DFT results

Within scalar-relativistic r2SCAN, the isolated neutral H–Ne diatomic system (lowest-energy state found, ratio of the interatomic potential to the unscreened nuclear repulsion) (remark: not checked against measurements) is found to have an interatomic screening function at 1.2 Å separation of 0.0153, an interatomic screening function at 1.3 Å separation of 0.0121, an interatomic screening function at 1.4 Å separation of 0.00948, an interatomic screening function at 1.5 Å separation of 0.00733, an interatomic screening function at 1.6 Å separation of 0.00559 and an interatomic screening function at 1.8 Å separation of 0.00313.
the aqueous cleavage of the Si-C bond of Si(OH)3-CH2Cl (a cluster model of a low-k film, as made or after a plasma) by HF (1 M etchant, 3 more waters treated explicitly, associative channel) was studied in ωB97M-V/C-PCM//B3LYP-D4 (remark: this method missed its lab check), where its Gibbs free energy of the reactant complex relative to the separated reactants at 25 °C equals 17.3 kJ/mol, its relative Gibbs free energy of TS1 (Si-F bond forming and 2 H transfers, 25 °C, separated reactants set to zero) equals 70.7 kJ/mol, its free energy of the adduct intermediate relative to the isolated reactants at 25 °C equals 43.1 kJ/mol, its ΔG(25 °C) for separated reactants → TS2 (2 H transfers accompanying Si–C cleavage) equals 150.4 kJ/mol and its Gibbs energy ΔG of the post-reactive complex relative to the reactants at infinite separation (25 °C) equals -102.1 kJ/mol.
indium-doped wurtzite GaN (33.3% of cation sites) (uniform switching path through layered-hexagonal, (0001) film, ε_biax = -3%, one quasirandom Ga₃₂In₁₆N₄₈ cell) was studied in r2SCAN+rVV10, where its average anion displacement during polarization switching, measured against the cations equals 1.436 Å and its path-averaged dynamical charge of the anion equals -2.88 e.
A Zn atom (bonded to 4 O at 1.93 to 1.97 Å) in InGaZnO₄ quenched into the amorphous state at 270 K ps⁻¹ (quenched, defect-free, sample ID 1) was studied in r²SCAN (remark: such values missed their lab check; a learned potential made the glass), where its ⁶⁷Zn quadrupolar coupling constant C_Q equals 16.6 MHz and its EFG asymmetry parameter η equals 0.28.
Within scalar-relativistic LDA, the isolated neutral Cl–V diatomic system (lowest-lying state found, measured from the free-atom dissociation limit) (remark: not checked against measurements) is found to have an interatomic potential at 0.5 Å of 823.2 eV, an interatomic potential at 0.6 Å of 487.9 eV, an interatomic potential at 0.7 Å of 299.3 eV, an interatomic potential at 0.8 Å of 178.7 eV, an interatomic potential at 0.9 Å of 106.8 eV and an interatomic potential at 1 Å of 66.03 eV.
the reaction SiHCl3* → SiCl3* + H* on Si-terminated Mo5Si3(110) was studied in harmonic transition-state theory on RPBE//rev-vdW-DF2 (remark: the saddle is mainly another motion than the bond's breaking), where its lg(k_rev/s⁻¹) at 300 °C, site-normalised, unit coverages equals 3.5 and its reactive sticking coefficient at 300 °C (log10) equals -8.9.
gaseous HfH (name: hafnium monohydride) was studied in binary-encounter-Bethe (BEB) theory on Hartree-Fock orbitals with an ωB97M-V threshold (remark: not checked against measurements; its ionization threshold is unsure; Hartree-Fock's electronic state may differ from DFT's), where its Maxwellian electron-impact ionization rate coefficient at Te = 2 eV equals 1.6e-15 m³/s, its Maxwellian electron-impact ionization rate coefficient at Te = 3 eV equals 7.1e-15 m³/s, its Maxwellian electron-impact ionization rate coefficient at Te = 5 eV equals 2.7e-14 m³/s and its Maxwellian electron-impact ionization rate coefficient at Te = 10 eV equals 8.5e-14 m³/s.
the dissociation of adsorbed CH₃CHCH into adsorbed CH₃CCH and H on the Al/Ni-terminated NiAl(110) surface was studied in optB88-vdW//rev-vdW-DF2 (remark: not checked against measurements), where its ΔE of reaction with adsorbates at infinite separation equals -0.23 eV.
Pentanenitrile adsorbed on amorphous Al₂O₃ with 7.2 OH per 100 Å² of surface (1.11 nm² supercell) was studied in ωB97M-V//r2SCAN+rVV10 (remark: not checked against measurements; one patch of a glass that a learned potential made; the slab has a lower form), where its non-dissociative adsorption energy (negative if bound) equals -1.19 eV.
The reaction O-SiMe2(NMe2)* + NH2 → O-SiMe2(NMeCH2)* + NH3 (hydrogen abstraction by a radical; following O-H* + SiMe2(NMe2)2 → O-SiMe2(NMe2)* + HNMe2; the grafted Si is bonded to one O of the surface) on α-cristobalite SiO2(101) with 4.9 single silanols per nm² (1.63 nm² cell) was studied in transition-state theory on r2SCAN+rVV10 (remark: not checked against measurements; depends on whether the radical takes a hydrogen bond), where its log rate (base 10, s⁻¹ per free site) with the gas at 1 Torr as the initial state, at 100 °C equals 3.9, its log rate (base 10, s⁻¹ per free site) with the gas at 1 Torr as the initial state, at 200 °C equals 3.8, its log rate (base 10, s⁻¹ per free site) with the gas at 1 Torr as the initial state, at 300 °C equals 3.7 and its log rate (base 10, s⁻¹ per free site) with the gas at 1 Torr as the initial state, at 400 °C equals 3.7.
Within ωB97M(2)//PBE0-D3(BJ), the gas-phase reaction Hf(NMe2)4 + NH3 → Hf(NH2)(NMe2)3 + HNMe2 (remark: not checked against measurements; the barrier from the reactants' complex may be much higher) is found to have a ΔH‡ (298 K), one step, relative to separated reactants of 9.9 kJ/mol.
The etch step *Zn + *SH + HBr(g) → *Zn-Br + H2S(g) (HBr turning SH into H2S) on zinc-blende ZnS(110), with one H2S for each top Zn, a third of them split into SH and H (1.22 nm² surface cell) was studied in rev-vdW-DF2//r2SCAN+rVV10 (remark: not checked against measurements; a barrierless path may exist; the reference surface relaxed to a lower form; the saddle covers only part of the step), where its ΔE‡ from an intermediate equals 0.38 eV and its ETS relative to the separated reactants equals -0.09 eV.
Within optB88-vdW//rev-vdW-DF2, MoBr₄(ads) → MoBr₃(ads) + Br(ads) on the Mo(110) surface (remark: the same calculation in rev-vdW-DF2 missed its lab check; the path may rise further; it probably has a faster way to split; only an estimate, as no saddle converged; a reactant or product has no intact minimum; further bonds break past the saddle) is found to have an activation barrier relative to the adsorbed reactant of 0.00 eV and an ETS − E(gas-phase reactant) of -6.23 eV.
Within PBE0-D3(BJ)/SMD//B3LYP-D4, HF-induced Si–C bond scission in Si(OSiH₃)(OH)₂–CH₃ (low-k OSG cluster model) in water (1 M etchant, 3 more waters treated explicitly, associative channel) (remark: this method missed its lab check) is found to have a Gibbs free energy of the reactant complex relative to the separated reactants at 25 °C of 13.9 kJ/mol, a relative Gibbs free energy of TS1 (Si-F bond forming and 4 H transfers, 25 °C, separated reactants set to zero) of 114.4 kJ/mol, a free energy of the adduct intermediate relative to the isolated reactants at 25 °C of 48.8 kJ/mol, a ΔG(25 °C) for separated reactants → TS2 (3 H transfers accompanying Si–C cleavage) of 161.4 kJ/mol and a Gibbs energy ΔG of the post-reactive complex relative to the reactants at infinite separation (25 °C) of -89.2 kJ/mol.
Within r2SCAN on HSE06 geometries, a vacancy of Si next to interstitial H in zinc-blende SiGe (F-43m) (an ordered alloy, charge 0, spin 1/2, about Cs symmetry, nucleus: Si with 4 Ge at 2.40 to 2.41 Å, 2.4 Å from the atom with the most spin, mean of 2 alike) (remark: the isotropic part lacks core polarization) is found to have a ²⁹Si Fermi contact term of -10.4 MHz and a ²⁹Si anisotropic hyperfine parameter b (with A∥ = a + 2b) of -3.87 MHz.
Within rev-vdW-DF2, H in place of one Al atom in the top plane of the Al/Sc-terminated Al3Sc(111) surface (H sits at the side of the vacancy, whose formation is included) (remark: this method missed its lab check on pure metals; metastable, as the impurity lies lower away from the site) is found to have a substitution energy (H taken from gaseous ½ H2, Al returned to solid Al) of 0.73 eV and a segregation energy E_seg with respect to the same type of site at a depth of 4.9 Å (negative if this site is favoured) of -0.83 eV.
Within ωB97X-D3(BJ), gaseous TaCl5(AsH3)⁺ (doublet, in loosely held pieces, cation of: (arsine)pentachlorotantalum) (remark: DFT may falsely share the charge between the ion's pieces) is found to have a q_Hirshfeld(Ta) of 0.64 e, a Hirshfeld q_min(Cl) of -0.09 e, a highest q_Hirshfeld among the Cl atoms of -0.01 e, a Hirshfeld spin population ρ_spin(Ta) of 0.02, a minimum Hirshfeld atomic spin population ρs(Cl) of 0.01 and a maximum Hirshfeld net spin (α − β) at any one chlorine centre of 0.25.
The reaction Ge-O + HF → Ge-F + H-O of one molecule with one Ge-O bond in amorphous GeO2 (at one 1.76 Å bond picked as typical, with the attacked Ge bonded to O at 1.74, O at 1.76, O at 1.76 and O at 1.77 Å, and the leaving O to 2 Ge at an angle of 126° to the bond) was studied in rev-vdW-DF2 on r2SCAN+rVV10 geometries (remark: the same calculation in r2SCAN+rVV10 missed its lab check on reaction energies; a learned potential made the glass; the attacked bond doesn't fully break), where its ΔrE relative to the infinitely separated molecule and glass, negative if exoergic equals 0.11 eV.
Within PBEsol on HSE06 geometries, a substitutional Fe impurity at the Si site (Fe_Si) in beta-trisilicon tetranitride (P6₃/m) (charge 0, spin 2, about Cs symmetry, nucleus: Fe with 4 N at 1.81 to 1.86 Å, part of the defect and with the most spin) (remark: transition-metal guests' couplings missed their lab check; the ground state is unsure; the orbital term is left out, and may be large) is found to have an isotropic ⁵⁷Fe hyperfine coupling constant A_iso of -11.0 MHz and an iron-57 axial hyperfine constant (A∥ − A_iso)/2 of -3.91 MHz.
A Ti atom (bonded to 1 C at 1.99 Å and 5 N at 2.09 to 2.32 Å; bonded to the added C; 2.0 Å into the electrode from the electrode's outer plane) at interstitial C (in the electrode's outer plane) in a stack of TiN(001)/amorphous HfO₂/TiN(001) with an excess of 5.2 O atoms nm⁻² was studied in LAK ΔSCF on r2SCAN geometries (remark: atoms' shifts narrowly missed their lab check; one small model of the interface; the stack has a lower, rebuilt form; includes a wider rearrangement of the stack; atoms move off their sites), where its Ti 2p3/2 binding energy relative to the Fermi level, calibrated to one measured line equals 454.97 eV and its Ti 2p XPS chemical shift from the mean line of the electrode interior in the defect-free stack equals 0.04 eV.
Within rev-vdW-DF2, Rh(EtCp)(cod) adsorbed on Rh(111) (cod: 1,5-cyclooctadiene) (remark: this method missed its lab check on binding energies) is found to have a harmonic free energy of adsorption at 10 Pa and 200 °C of -0.23 eV, a harmonic free energy of adsorption at 10 Pa and 300 °C of 0.05 eV and a harmonic free energy of adsorption at 10 Pa and 400 °C of 0.32 eV.
Within LAK + Landauer transport, fcc Cu asymmetric Σ75 grain boundary (3 -4 0)/(2 -11 10) (52.2°) with interstitial F (site at rank 57 of 62 in descending stability according to a machine-learned interatomic potential, solute atoms per area 1.04 nm⁻²) (remark: the same calculation in r2SCAN missed its lab check on pure metals' clean boundaries; it moved off that site as it relaxed) is found to have a ΔRA relative to the clean boundary of 0.059 fΩ m², a resistance-area product of 0.260 fΩ m², a mean reflection coefficient for electrons of 23.3 % and a conductance per area from the Landauer formula of 0.8946 ×10¹⁵ S/m².
Within PBEsol + Landauer transport, the [1-210](10-15) symmetric tilt GB (tilt axis, then GB plane) in hcp Zr (remark: the same calculation in r2SCAN missed its lab check) is found to have a resistance-area product of 2.27 fΩ m², a mean reflection coefficient for electrons of 58.8 % and a conductance per area from the Landauer formula of 0.2596 ×10¹⁵ S/m².
Within transition-state theory on HSE06-D3(BJ)//r2SCAN+rVV10, the reaction Hf(NEtMe)4 → HfC12H32N4(H)* (in which the surface's O-H bond parts, with what it took from the surface in brackets; Hf(NEtMe)4 = tetrakis(ethylmethylamido)hafnium) at a full inhibitor layer of (dimethylamino)trimethylsilane (bound by SiMe3(NMe2) + H* → SiC3H9* + C2H7N; 2.5 per nm²) on amorphous HfO₂ with 6.7 OH per 100 Å² of surface (1.19 nm² supercell, gas pressure 10 Pa) (remark: not checked against measurements; a product has no bond to the surface, and might desorb; an unconfirmed saddle; one patch of a glass that a learned potential made; the product can fall back, so it assumes a further step that takes 1 s; with estimated vibrations) is found to have a base-10 logarithm of the per-site net rate in s⁻¹ at 150 °C, assuming no competing reactions of -12.9, a base-10 logarithm of the per-site net rate in s⁻¹ at 250 °C, assuming no competing reactions of -14.3 and a base-10 logarithm of the per-site net rate in s⁻¹ at 350 °C, assuming no competing reactions of -15.3.
Ag adatom on freestanding h-BN monolayer with a B vacancy, biaxially stretched by 6% (at the energy maximum along the penetration reaction coordinate) was studied in r2SCAN+rVV10, where its d⊥ from the sheet mid-plane equals 0.00 Å, its QTAIM charge of Ag equals 0.81 e, its Hirshfeld spin moment of Ag equals 0.58 μ_B, its net magnetic moment (spin) equals 2 μ_B, its shortest Ag-N distance equals 1.97 Å and its E_def(sheet) equals 0.29 eV.
Within r2SCAN+rVV10, the reaction SiHMe3 → SiMe3* + H* (dissociative adsorption) on bare W(110) (1.13 nm² cell) (remark: this method missed its lab check on barriers; no saddle was found) is found to have an activation barrier from the start of the path of 0.00 eV.
Within transition-state theory on optB88-vdW//r2SCAN+rVV10, the reaction HfCp(NMe2)3 → Hf(C5H5)(NMe2)2* + NMe2* (HfCp(NMe2)3 = (cyclopentadienyl)tris(dimethylamido)hafnium) on bare Ru(0001) (1.01 nm² cell, gas at 10 Pa) (remark: r2SCAN+rVV10 missed its lab check on sticking probabilities; crowded by its periodic images; the product can fall back, so it assumes a further step that takes 1 s; with estimated vibrations) is found to have a base-10 logarithm of the per-site net rate in s⁻¹ at 150 °C, assuming no competing reactions of -6.4, a base-10 logarithm of the per-site net rate in s⁻¹ at 250 °C, assuming no competing reactions of -5.2, a base-10 logarithm of the per-site net rate in s⁻¹ at 350 °C, assuming no competing reactions of -4.5 and a base-10 logarithm of the per-site net rate in s⁻¹ at 450 °C, assuming no competing reactions of -5.2.
A Ru substitutional (Ru_Co) in fcc cobalt metal was studied in RPBE (remark: this method missed its lab check), where its one third of the trace of the isotropic elastic dipole tensor, Tr(P)/3 (positive if the defect expands the lattice) equals 4.4 eV.
the reaction 1/2 Co2(CO)8(g) + 2 SiH4(g) → CoSi2(s) + 4 CO(g) + 4 H2(g) was studied in ωB97M(2) with measured sublimation enthalpies and rev-vdW-DF2's formation energy of the solid (remark: the same calculation in ωB97M-V missed its lab check), where its ΔrH(298 K) equals 2.45 eV.
the gas-phase reaction SnCl3(SH) → SnCl3 + SH was studied in a collision-limit estimate on PBE0-D3(BJ) (remark: not checked against measurements), where its log10 of an upper bound on the high-pressure rate constant in s⁻¹ at 200 °C equals -12.9, its log10 of an upper bound on the high-pressure rate constant in s⁻¹ at 300 °C equals -7.6 and its log10 of an upper bound on the high-pressure rate constant in s⁻¹ at 400 °C equals -3.9.
a shorted thin-film capacitor of wurtzite-structured AlN(0001) with O-terminated RuO₂(100) as top and bottom electrodes (8 cation planes thick, rutile RuO2 strained to fit the film, single domain, planes counted from the interface that the polarization points away from) was studied in r2SCAN+rVV10 (remark: not checked against measurements; an electrode reconstructed; an interface reacted), where its N(EF) in cation plane 1 equals 0.0059 per eV per cation, its N(EF) in cation plane 2 equals 0.00069 per eV per cation, its N(EF) in cation plane 3 equals 9.3e-05 per eV per cation, its N(EF) in cation plane 4 equals 1.2e-05 per eV per cation, its N(EF) in cation plane 5 equals 1.2e-05 per eV per cation and its N(EF) in cation plane 6 equals 9.2e-05 per eV per cation.
An O atom (neighbours Ga at 1.82 Å (which has 4 O), Ga at 1.93 Å (6 O), Ga at 1.98 Å (4 O); 2.76 Å from the defect) at interstitial H (charge -1; as H on metal; nearest metals Ga at 1.7 Å, In at 2.0 Å, Ga at 3.1 Å, Ga at 3.2 Å and Ga at 3.2 Å) in amorphous In-Ga mixed oxide with a molar In-to-Ga ratio of 1:5 was studied in HSE06 ΔSCF on r2SCAN geometries (remark: not checked against measurements; a learned potential made the glass; usually not the lowest form at this charge; includes a lasting rearrangement of the glass; without the cell's charged background, about 0.2 eV higher per unit of positive charge), where its O 1s chemical shift in binding energy, referenced to the average of all O sites in the defect-free film equals -0.80 eV.